First-principles data

Ga_Hf near the a-HfO2/a-InGaZnO4 interface, at a depth of 0.6 Å in amorphous HfO2 from interface 2, 8-fold coordinated by O by HSE06 (remark: one site in one model; involves a charge at which the stack's own anions bond to each other; this method missed its lab check) -> trap energy ET − EV for the +1/-1 transition, with respect to the a-InGaZnO4 valence band 1.58 eV, thermodynamic transition level (+1/-1), energy below the conduction band minimum of amorphous InGaZnO4 1.04 eV, trap energy ET − EV for the +1/-1 transition, with respect to the a-HfO2 valence band 1.07 eV, thermodynamic transition level (+1/-1), energy below the conduction band minimum of amorphous HfO2 4.49 eV
N_O with added F near the a-SiO2/a-InGaZnO4 interface, in the amorphous InGaZnO4, 6.5 Å away from interface 1 by r2SCAN (remark: one site in one model; the glass itself may hold the carrier; includes a wider rearrangement of the stack; an unsure charge correction; its depth differs with its charge; the same calculation in HSE06 missed its lab check) -> trap energy ET − EV for the +3/-2 transition, with respect to the a-InGaZnO4 valence band 1.30 eV
interstitial N near the interface of amorphous Al2O3 on amorphous InGaZnO4, 1.1 Å into the amorphous InGaZnO4 from interface 1, bonded to 1 Ga + 2 O at charge +3, bonded to 1 Al + 1 Ga + 1 O + 1 Zn at charge -1 by r2SCAN (remark: one site in one model; the glass itself may hold the carrier; a lower electronic state wasn't relaxed; the same calculation in HSE06 missed its lab check) -> trap energy ET − EV for the +1/0 transition, with respect to the a-InGaZnO4 valence band 1.42 eV